First-principles data

Tc$_{2}$Mo$_{3}$Ba$_{5}$O$_{15}$ (R$\bar{3}$m) by r2SCAN -> volume 13 Å³/atom
Mn$_{6}$CdLi$_{7}$Se$_{7}$Br$_{7}$ (P3) by r²SCAN+U+rVV10 -> volume 26 Å³/atom
NiGaMoO4 (Imma) by r²SCAN+U -> volume 11 Å³/atom
ordered CuIn$_{0.75}$Al$_{0.25}$Se$_{2}$ (P1) by r2SCAN -> volume 24 Å³/atom
RuY$_{2}$O$_{6}$ (P2/c) by r2SCAN -> volume 12 Å³/atom
CoLi$_{2}$N (P$\bar{3}$m1) by r2SCAN -> volume 11 Å³/atom
TaGa$_{2}$O$_{3}$ (P2$_{1}$/c) by r2SCAN -> volume 14 Å³/atom
Zn$_{2}$Ni$_{4}$VTiSb$_{4}$ (P$\bar{4}$2m) by r2SCAN -> volume 17 Å³/atom
Ga$_{4}$Co$_{2}$Fe (Cmmm) by r2SCAN -> volume 13 Å³/atom
Ru$_{2}$Fe$_{4}$ZrSc$_{2}$Sb$_{3}$ (I4/mmm) by PBEsol -> volume 15 Å³/atom
AlBe$_{2}$AgS$_{4}$ (Pc) by r²SCANh -> volume 18 Å³/atom
Ag3AlGe2 (Cmmm) by r2SCAN -> volume 19 Å³/atom